Calculated properties

With r2SCAN+rVV10, we obtain for Er(OH)Se (Pnma) an atomic volume of 16 Å³ per atom.
Calculations on InRu$_{2}$O$_{6}$ (P4$_{2}$/mnm, #136) (double counting: following, bands: r2scan, kelvin: 600) with r2SCAN+DMFT at 600 K, paramagnetic yield a DMFT bandgap E$_{g}$ in the PM phase of 0.0 eV, a long-lived local magnetic moment (DMFT) of 0.89 μB and a DMFT instantaneous local magnetic moment of 1.83 μB.
Calculations on Sr$_{2}$MoOS$_{3}$ (P1, #1) with r²SCAN yield a formation energy per atom of -2.0 eV/atom.
Calculations on BaSrMgWO$_{6}$ (F-43m, #216) with AFQMC on cohesion (against r2SCAN) yield an AFQMC correction to the cohesive energy of -0.01 eV/atom.
Calculations on Ag2HfGeO5 (C2/m) with r²SCAN yield a net spin moment of 0.0 μ_B/atom.
With r2SCAN+rVV10, we obtain for ZnAl$_{4}$As$_{4}$Se (R3m, #160) an atomic volume of 23 Å³ per atom.
Calculations on BiPaS$_{4}$ (Pmc2$_{1}$, #26) with r2SCAN+rVV10 yield a formation energy per atom of -1.2 eV/atom.
Calculations on W5Si2 (I4/mmm) with r²SCAN yield an atomic volume of 15 Å³ per atom.
Calculations on Li$_{2}$FeGe (F-43m, #216) with r²SCAN yield a net spin moment of 0.0 μ_B/atom.
With r2SCAN+DMFT on the frontier bands at 600 K with U = 3.5 eV and J = 0.35 eV, paramagnetic, we obtain for Sr2MoO4 (Cmce) (u: 3.5, j: 0.35, bands: r2scan, kelvin: 600) a long-time local moment m$_{z}$ (frontier-band DMFT, PM phase) of 1.9 μB.
Calculations on Ru2IrO7 (P21/c) with r2SCAN+rVV10 yield a largest atomic magnetic moment of 0.69 μB, a magnetization of 0.00 T, a magnitude of the spin polarisation P at the Fermi energy of 0.00 % and a min(E$_{non}$-FM) − E$_{FM}$ of -16 meV per magnetic atom.
With r²SCAN, we obtain for Mo$_{2}$FeB$_{2}$ (P4/mbm, #127) a modulus of rigidity of 188 GPa and an elastic modulus (E) of 463 GPa.